First-principles data

optB88-vdW//r²SCAN+rVV10 gives the reaction Ru(dmbd)(CO)3 → Ru(dmbd)(CO)2* + CO* (Ru(dmbd)(CO)3 = tricarbonyl(2,3-dimethylbutadiene)ruthenium) at a full inhibitor layer of butanal (bound by butanal → C4H7O* + ½ H2; 5.6 per nm²), less one molecule per cell, on bare (100) face of TiN (simulation cell cross-section 1.78 nm²) (remark: not checked against measurements; a higher saddle may lie on the way; a spectator ligand has slipped on or left its metal; from a constrained structure, not a true saddle; its electronic state is in doubt) an activation energy from the adsorbed state of 2.20 eV. CCSD(T)//ωB97X-D3(BJ) predicts that gaseous ZrCl(NH2) (name: amidochlorozirconium) (remark: not checked against measurements) has an anion vertical detachment energy of 1.16 eV. HSE06 hybrid DFT predicts that Mo on Al's site in zinc-blende AlP (F-43m) (with the pure elements as reservoirs) (remark: a hybrid suits this metal reservoir poorly; not checked against measurements) has a defect formation energy with E$_F$ halfway between the VBM and CBM of 2.80 eV, a lowest-formation-energy charge state at midgap of 1 e, a formation energy at the VBM for charge state +1 of 1.66 eV, a formation energy at the VBM for charge state 0 of 3.11 eV and a formation energy at the VBM for charge state -1 of 5.19 eV. r²SCAN with HSE06 band edges gives Ar in an interstitial position ($\mathrm{Ar_{i}}$) in alpha-GaN (growth conditions chosen to minimise the dopant's formation energy, Ar chemical potential 0 eV referenced to the element) (remark: a lower state may be missing; not checked against measurements) a formation energy at the VBM for charge state +2 of 7.89 eV, a formation energy at the VBM for charge state +1 of 8.45 eV, a formation energy at the VBM for charge state 0 of 9.91 eV and a defect formation energy with E$_F$ halfway between the VBM and CBM of 9.91 eV. HSE06 on r²SCAN geometries predicts that an O atom (bonded to 2 In, 1 Ga and 1 Zn; 3.75 Å from the defect) at interstitial H (charge -1; as a hydroxyl; nearest metals Zn at 2.5 Å, Zn at 2.5 Å, Zn at 2.5 Å, Ga at 3.2 Å and Ga at 3.2 Å) in amorphous multicomponent oxide with In, Ga and Zn cations in a mole ratio of 1:2:1 (remark: such values missed their lab check; a learned potential made the glass; metals trap two of the electrons, and in HSE06 such forms are almost never as stable as charge +1; includes a lasting rearrangement of the glass) has a ¹⁷O C_Q of 2.37 MHz. PBE0-D3(BJ)//ωB97X-D3(BJ) gives gaseous Mo(NtBu)2Cl⁻ (singlet, anion of: bis(tert-butylimido)chloromolybdenum) a ΔE(singlet → triplet) excluding zero-point energy of 0.11 eV. PBE0-D3(BJ) gives the gas-phase reaction CH3CH(CH3)CH2CH(CH3)CH3 → CH3CH(CH3)CH2CHCH3 + CH3 (remark: not checked against measurements) a ΔH_298K of reaction of 350.8 kJ/mol and a Δ$_r$S(298 K, 1 bar) of 192 J/(mol K). DFT (PBEsol) gives polar orthorhombic (Pca21) Hf$_{0.5}$Zr$_{0.5}$O$_2$ with Si on 9.38% of the cation sites (zero external stress, one Zr$_{15}$Hf$_{14}$Si$_3$O$_{64}$ SQS supercell, one domain, index 1 for the long axis and 3 for the polar axis, pointing along P relative to fluorite) (remark: not checked against measurements; uncertain, as one strain is very soft) a piezoelectric coefficient d$_{31}$ of -11.5 pm/V, a piezoelectric coefficient d$_{32}$ of -1.6 pm/V, a piezoelectric coefficient d$_{15}$ of -22.5 pm/V and a piezoelectric coefficient d$_{24}$ of 19.7 pm/V. r2SCAN meta-GGA predicts that a vacant Ge site near the interface between a pseudomorphic Si$_{0.75}$Ge$_{0.25}$ layer and its Si(001) substrate (3.4 Å from interface 1 on the Si$_{0.75}$Ge$_{0.25}$ side, at a site with 2 Ge and 2 Si nearest neighbours) (remark: one site in one model; one charge is only metastable; the same calculation in HSE06 missed its lab check) has a Fermi level position above the Si$_{0.75}$Ge$_{0.25}$ VBM where the stable charge state changes between +2 and +1 of -0.24 eV. HSE06 hybrid DFT predicts that the complex formed by an O vacancy defect and Si-site B ($\mathrm{Vac_{O}}$–$\mathrm{B_{Si}}$) in sinoite (Si$_2$N$_2$O) (charge 0, spin 1/2, about C1 symmetry, nucleus: B with 3 N at 1.47 to 1.48 Å, part of the defect, 3.75 Å from the atom with the most spin) (remark: in a test radical the isotropic part was over 25% off the all-electron value) has an isotropic ¹¹B hyperfine coupling constant of -0.29 MHz and a b(¹¹B) (A∥ = a + 2b) of 0.68 MHz. r²SCAN+rVV10 predicts that aniline adsorbed on α-cristobalite SiO2(101) with 4.9 single silanols per nm² (non-dissociative adsorption, θ = 0.61 nm⁻²) has a q$_{ads}$ (Bader, net) of 0.07 e and a change in vacuum level on adsorption of -0.40 eV. ωB97M-V//ωB97X-D3(BJ) predicts that gaseous MoH2F3 (name: trifluorodihydridomolybdenum) has a Mo 4d contribution to the orbital occupied by the extra electron at the optimized anion geometry of 77 %, a F 2p contribution to the orbital occupied by the extra electron at the optimized anion geometry of 18 %, a proportion of the additional electron's orbital in the relaxed negative ion not described by the free atoms' occupied shells of 4 % and a r.m.s. radius of the attached electron's orbital in the geometry-optimised anion of 1.2 angstrom. PBE0-D3(BJ)//ωB97X-D3(BJ) gives the gas-phase dissociation c-C6H12 → C6H11 (SMILES [CH]1CCCCC1) + H (parent molecule: cyclohexane) (remark: not checked against measurements) an energy required to break the bond at T = 0 K of 4.00 eV. TASK predicts that V_N near the Al$_{0.25}$Ga$_{0.75}$N/GaN(0001) interface, with the Al$_{0.25}$Ga$_{0.75}$N pseudomorphic (1.6 Å deep in GaN from interface 1, the Ga-polar (0001) face of GaN in contact with Al$_{0.25}$Ga$_{0.75}$N, 4-fold Ga coordinated) (remark: one site in one model; a metastable level in HSE06; the same calculation in HSE06 missed its lab check) has a Fermi level position above the GaN VBM where the stable charge state changes between +3 and +2 of 0.04 eV. harmonic transition-state theory on RPBE//rev-vdW-DF2 predicts that CHCC(C)CHCHC* → CCHCHC(C)CC* + H* on Ir(211) has a log10 of the forward rate constant in s⁻¹ at 200 °C of 4.2, a log10 of the forward rate constant in s⁻¹ at 300 °C of 5.9, a log10 of the forward rate constant in s⁻¹ at 400 °C of 7.1 and a log10 k$_b$ (s⁻¹ per site, unit coverages) at 300 °C of 5.8. r²SCAN ΔSCF on r²SCAN+rVV10 geometries gives a surface W atom (bonded to 10 W, and to N of the adsorbate; 0.1 Å above the adsorbate-free surface's top heavy atom; one of 2 alike) beside the adsorbed product of the step SiMe3(NMe2) → SiMe3* + NMe2* on clean W(110) (adsorbed at an areal density of 0.88/nm²) (remark: its lab check passed, but had no case like this; the product may have lower forms) a W 4f7/2 binding energy (referenced to the Fermi level, calibrated to one measured line) of 31.21 eV, a XPS chemical shift of W 4f7/2 from the substrate component of -0.18 eV, a W 4f7/2 initial-state shift vs. the substrate line of -0.03 eV and a W 4f7/2 final-state shift vs. the substrate line of -0.15 eV. r²SCAN + Landauer transport predicts that the Σ11 (113) symmetric tilt grain boundary about the [1$\bar{1}$0] axis in fluorite CoSi$_2$, with B substituting for Si (boundary loaded with 2.13 solute atoms per nm²) (remark: this method missed its lab check on pure metals' clean boundaries; may not be converged) has an impurity-induced excess boundary resistance (resistance × area) of -0.32 fΩ m², an areal resistance of 1.67 fΩ m², a R̄ of 57.2 % and a Landauer conductance per unit area of 0.3433 ×10¹⁵ S/m². scalar-relativistic CCSD(T) gives a pair of neutral B and Xe atoms in vacuum (lowest potential curve found, separated-atom asymptote set to zero) (remark: not checked against measurements) a pair interaction energy at an interatomic distance of 0.5 Å of 618.2 eV, a pair interaction energy at an interatomic distance of 0.6 Å of 364.2 eV, a pair interaction energy at an interatomic distance of 0.8 Å of 146.5 eV, a pair interaction energy at an interatomic distance of 0.9 Å of 99.14 eV, a pair interaction energy at an interatomic distance of 1 Å of 68.21 eV and a pair interaction energy at an interatomic distance of 1.1 Å of 46.85 eV. r2SCAN meta-GGA predicts that Ru (P6$_3$/mmc) (constant hydrostatic P = −2 GPa, tension ∥ [0001], other σ$_{ij}$ relaxed, σ and ε referenced to the state under P alone) has a volume strain ε$_V$ in tension at ε = 1% of 0.5 %, a volume strain ε$_V$ in tension at ε = 2.5% of 1.4 % and a volume strain ε$_V$ in tension at ε = 5% of 3.0 %. RPBE ΔSCF on r²SCAN+rVV10 geometries gives a Si atom (in SiH2; bonded to 2 H, and to 2 Si and Ti of the surface) of reacted SiH2Cl2 (split into SiH2 (on Si and Ti) and 2 × Cl (on Ti)) on clean (001) face of TiSi$_2$ in the C54 structure (adsorbed at an areal density of 0.64/nm²) (remark: its lab check passed, but had no case like this; the thin slab distorts; the surface is metastable, as it has a lower form; other products may be lower) a Si 2p3/2 binding energy (referenced to the Fermi level, calibrated to one measured line) of 99.44 eV and a XPS chemical shift of Si 2p3/2 from the substrate component of 0.36 eV. rev-vdW-DF2 predicts that a single Mn adatom on θ-TaN(0001), with a full layer of NH in the places of the next N (remark: the same calculation in r2SCAN+rVV10 missed its lab check on metal adatoms; an idealized termination) has an adsorption energy relative to the free atom (negative = bound) of -2.465 eV. scalar-relativistic CCSD(T) predicts that a pair of neutral F and Xe atoms in vacuum (lowest potential curve found, separated-atom asymptote set to zero) (remark: not checked against measurements) has a pair interaction energy at an interatomic distance of 0.2 Å of 8776.4 eV, a pair interaction energy at an interatomic distance of 0.25 Å of 5407.7 eV, a pair interaction energy at an interatomic distance of 0.3 Å of 3580.4 eV, a pair interaction energy at an interatomic distance of 0.35 Å of 2499.8 eV, a pair interaction energy at an interatomic distance of 0.4 Å of 1789.4 eV and a pair interaction energy at an interatomic distance of 0.45 Å of 1295.4 eV. r2SCAN meta-GGA gives the complex formed by a Ga vacancy defect and an As vacancy defect ($\mathrm{Vac_{Ga}}$–$\mathrm{Vac_{As}}$) in zinc-blende GaAs (F$\bar{4}$3m) (most favourable atomic arrangement for each defect charge) a lowest of the three principal elastic dipole components, charge +1, Fermi level pinned to the VBM (positive = lattice dilation) of -1.7 eV, a second-largest principal value of the elastic dipole tensor P$_{ij}$ at q = +1 with the Fermi level at the valence band edge (positive sign for expansion) of 1.1 eV and a largest principal value of the elastic dipole tensor in charge state +1 with the Fermi level at the VBM (positive for lattice expansion) of 4.2 eV. r²SCAN + SOC predicts that Ga$_2$NiY (Cmcm) (at the r2SCAN equilibrium geometry, lattice constants ordered a < c < b) has a ballistic conductance per unit area across the (001) plane of 0.305 ×10¹⁵ S/m², a ballistic conductance per unit area across the (100) plane of 0.536 ×10¹⁵ S/m², a ballistic conductance per unit area across the (010) plane of 0.333 ×10¹⁵ S/m², a ballistic conductance per unit area across the (110) plane of 0.520 ×10¹⁵ S/m², a ballistic conductance per unit area across the (101) plane of 0.496 ×10¹⁵ S/m² and a ballistic conductance per unit area across the (011) plane of 0.357 ×10¹⁵ S/m². scalar-relativistic r²SCAN gives a pair of neutral Cd and Cs atoms in vacuum (lowest-energy state found, μ > 0 for Cs(δ+) polarity) a permanent dipole moment (PDM) at R = 3.75 Å of 1.41 D. DD-r²SCAN predicts that O-site P ($\mathrm{P_{O}}$) in periclase (MgO) (μ$_{tot}$(q = +1) = 2 μB, μ$_{tot}$(q = 0) = 1 μB) (remark: the carrier changes its orbital on the way; such barriers missed their lab check, and real ones can be far lower) has a Marcus barrier for hole capture in charge state 0 of 0.92 eV. HSE06 on r²SCAN geometries gives a Zn atom (bonded to 4 O; 3.71 Å from the defect) at interstitial H (charge -1; as a hydroxyl; nearest metals Zn at 2.3 Å, Zn at 2.5 Å, In at 2.7 Å, In at 2.9 Å and In at 2.9 Å) in In-Zn-O in the amorphous phase (In:Zn at. ratio 2:1) (remark: such values missed their lab check; a learned potential made the glass; it may ionize in a larger cell; metals trap two of the electrons, and in HSE06 such forms are almost never as stable as charge +1; includes a lasting rearrangement of the glass; the sign means little, as η is near 1) a ⁶⁷Zn quadrupole coupling C_Q (eQV_zz/h) of -22.3 MHz. LAK gives MgNi3B2 (P6422) (r2SCAN structure) a ρ₀λ product along a (constant mean free path approximation) of 57.2 ×10⁻¹⁶ Ω m², a resistivity–mean free path product for transport along c, constant-λ approximation of 27.6 ×10⁻¹⁶ Ω m² and a ρλ product (constant mean free path, from the direction-averaged conductivity) of 42.2 ×10⁻¹⁶ Ω m². HSE06 hybrid DFT predicts that Ir on Ga's site in InGaZnO4 (P2/m) (Ga and Zn ordered in rows, charge +3, spin 1/2, about Cs symmetry, nucleus: Ga with 4 O at 1.85 to 1.94 Å, 3.24 Å from the atom with the most spin) (remark: the isotropic part lacks core polarization) has a smallest-magnitude principal value of the ⁶⁹Ga hyperfine tensor of -2.63 MHz, a middle principal value of A(⁶⁹Ga) by magnitude of -3.39 MHz and a principal value of A(⁶⁹Ga) with the greatest magnitude of -3.62 MHz. PBE0-D3(BJ)/SMD//B3LYP-D4 with no outer waters gives the aqueous half-reaction [Ru(OH)3(H2O)3]⁺ + H⁺ + e⁻ ⇌ [Ru(OH)2(H2O)4]⁺ (remark: the same calculation in ωB97M-V/SMD missed its lab check; the method's mean absolute error on like measurements is 0.38 V) a standard electrode potential vs SHE of 0.83 V. scalar-relativistic MP2 gives a pair of neutral Co and Ba atoms in vacuum (lowest-energy spin-unrestricted solution found) (remark: less sure, as one determinant describes the pair poorly; unlike r2SCAN's) a net number of unpaired spins at a separation of 2 Å of 3. transition-state theory on HSE06-D3(BJ)//r²SCAN+rVV10 gives bis(cyclopentadienyl)dimethylhafnium adsorbed on a full inhibitor layer of bis(dimethylamino)dimethylsilane (bound by SiMe2(NMe2)2 + H* → SiC4H12N* + C2H7N; 1.7 per nm²), less one molecule per cell, on amorphous HfO$_2$ surface bearing 6.7 OH groups per nm² (simulation cell cross-section 1.19 nm²) (remark: not checked against measurements; one patch of a glass that a learned potential made; with estimated vibrations) an Arrhenius activation energy of molecular desorption at 250 °C of 1.33 eV, a log10(k$_{des}$/s⁻¹) for molecular desorption at 150 °C of 1.9, a log10(k$_{des}$/s⁻¹) for molecular desorption at 250 °C of 5.0 and a log10(k$_{des}$/s⁻¹) for molecular desorption at 350 °C of 7.0.